Simulation summary

Formula	Space group	System	Theory	Remark	Result
SnPtO4	Cmmm	+1.5% biaxial strain in the (100) plane	HSEsol	-	calculated smallest direct gap 1.470 eV; energy relative to the unstrained cell 9.908 meV/atom; mean in-plane stress, positive in tension 9.165 GPa
orthorhombic ZnSi5	Cmmm	-	r2SCAN+SOC	doubtful: it includes the strain energy of another functional's geometry	formation energy 0.65 eV/atom